Calculated properties

Calculations on NaHCl2 in #58 (+4.5% uniaxial strain along [010], other dimensions held) with vdW-DF-cx yield an electron effective mass of 0.44 electron masses.

Calculations on C32H34N2O2S2 in #2 (at 4.5 GPa) with r²SCAN+D3(BJ) (remark: doubtful) yield an electron effective mass of 1.60 electron masses.

Calculations on MgGeAs2 in #122 (+1.2% biaxial strain in the (100) plane) with LDA yield an electron effective mass of 0.05 electron masses.

Calculations on C6F6 in #14 with MVS yield an electron effective mass of 0.72 electron masses.

Calculations on C4H16Cl6N2Pt in #71 (-1.6% uniaxial strain along [100]) with rVV10 (remark: doubtful) yield an electron effective mass of 1.45 electron masses.

With LDA, we obtain for PbCd5Se4Te2 in #156 (remark: doubtful: the gap is so narrow that the bands may be inverted) an electron effective mass of 0.14 electron masses.

With r²SCAN, we obtain for Ca2Sc2O5 (calcium scandium oxide) in #123 an electron effective mass of 0.77 electron masses.

Calculations on MgSnAs2O8 in C2/m with GGA-PBEsol yield an electron effective mass of 0.36 electron masses.

With rVV10, we obtain for C16H4F6P2O2 in #2 an electron effective mass of 3.28 electron masses.

Calculations on Sn3STe2 in #8 with HISS (remark: doubtful) yield an electron effective mass of 0.16 electron masses.

With r²SCAN+D3(BJ), we obtain for C2N2S in #61 an electron effective mass of 1.61 electron masses.

With HSE06, we obtain for SrCdYTaO6 in #216 (remark: doubtful: two programs disagree under PBEsol) an electron effective mass of 0.80 electron masses.

With r²SCAN+D3(BJ), we obtain for C20H8S2 in #14 (at 1.5 GPa) (remark: doubtful: the result may have an error that comes from the set-up or the analysis) an electron effective mass of 7.59 electron masses.

Calculations on MgAl2Se4 (magnesium aluminum selenide) in #39 with GGA-PBEsol yield an electron effective mass of 0.27 electron masses.

With GGA-PBEsol, we obtain for LaCuOS in #129 (remark: doubtful) an electron effective mass of 0.62 electron masses.

Calculations on C12H16Cl4N2O6Pt in #2 with rVV10 yield an electron effective mass of 2.26 electron masses.

Calculations on LiBSe2 in #122 (-1.5% uniaxial strain along [001]) with MS0 yield an electron effective mass of 0.41 electron masses.

With HSE06, we obtain for YGaO3 (yttrium gallium oxide) in #221 (on the lattice of LaGaO3) an electron effective mass of 0.51 electron masses.

With TM, we obtain for K2O (potassium oxide) in #136 an electron effective mass of 0.32 electron masses.

Calculations on ordered Ta0.5Nb0.5I3Br in #5 (+0.75% uniaxial strain along [010]) with HSE06+D3 yield an electron effective mass of 1.75 electron masses.

With HSE06+D3, we obtain for TeO2 in #15 an electron effective mass of 0.49 electron masses.

Calculations on ordered In0.4Al0.2Ga0.4P0.8As0.2 in #8 (-1.2% uniaxial strain along [100]) with GGA-PBEsol yield an electron effective mass of 0.10 electron masses.

With r²SCAN, we obtain for Li2MgSnS4 (lithium magnesium tin sulfide) in #7 an electron effective mass of 0.49 electron masses.

Calculations on C4H10Br2CuN10 in #2 (at 2 GPa) with LDA (remark: doubtful) yield an electron effective mass of 3.96 electron masses.